Compound, Symmetry, Method, Result
Be2LiNaAs2, #164, PBEsol, hole effective mass (harmonic mean over directions) 0.352 m_0; Voigt–Reuss–Hill shear modulus 36.67 GPa; Hill Young's modulus E_H 87.68 GPa; elastic tensor component C11 174.6 GPa; elastic tensor component C12 40.76 GPa
B1 CsF, -, WC, hole effective mass (harmonic mean over directions) 1.864 m_0